Computed values

Formula, Space group, Theory, Remark, Result
Ba5Al5Bi, "P-6m2, no. 187", DFT-r2SCAN, -, shear modulus G 21.1 GPa; Young's modulus of elasticity 51.5 GPa; Poisson's ratio ν 0.22; density ρ 4.75 g/cm^3; B 30.9 GPa; universal anisotropic index 0.13
Ho2Cu(SO4)2(TeO3)2, "P-1, no. 2", DFT-r2SCAN, -, me* (DOS) 19 m_0; effective density of states for electrons at T = 300 K 2.1e+21 cm^-3; energy distance to the next-lowest conduction band with the same spin orientation 2.12 eV; mh* (DOS) 18 m_0; effective density of states at the valence band edge at 300 K 1.9e+21 cm^-3; splitting between the top valence band and the next same-spin band 0.30 eV
BSeF, "P3m1, no. 156", r²SCAN+rVV10, -, me* (DOS) 4.2 m_0; effective density of states for electrons at T = 300 K 2.1e+20 cm^-3; energy separation to the next conduction band 1.54 eV; mh* 0.55 m_0; mh* (DOS) 2.0 m_0; effective density of states at the valence band edge at 300 K 7.3e+19 cm^-3
NbZn15, "P-6m2, no. 187", DFT-r2SCAN, -, Re(ε) at 633 nm -11; imaginary permittivity ε″ at 633 nm 35
C6H8Cl8N4Pt, "Pnnm, no. 58", r²SCAN+rVV10, -, electron effective mass along c 1.1 m_0; effective electron mass in the a direction 20 m_0
TbErSe2Br2, "Pmm2, no. 25", r²SCAN+rVV10, 4f levels left out, computed smallest valence-to-conduction band separation at the same k-point 2.65 eV
Tl2CuHgBr6, "C2/m, no. 12", r²SCAN+rVV10 shifted to the HSE06 gap, -, static index of refraction (electronic only) 2.24; ε_inf 5.02; refractive index at 589 nm 1.75; static electronic birefringence 0.126; optical birefringence at 589 nm 1.217; direct absorption edge (α = 1 μm⁻¹) 1.91 eV
ordered In0.2Ga0.8Sb, "R3m, no. 160", DFT-HSE06, -, computed VBM–CBM gap 0.45 eV